Calculated properties

1. bare TiN (100) substrate, surface Ti atom (bonded to 5 N, and to O of the adsorbate; 0.1 Å below the adsorbate-free surface's top heavy atom) beside intact adsorbed BuOH, coverage = 0.86/nm2: r2SCAN ΔSCF on r2SCAN+rVV10 geometries (remark: its lab check passed, but had no case like this; its calibration, in a metal, may not carry over) EB(Ti 2p3/2) (EF = 0, calibrated to one experimental line) 454.88 eV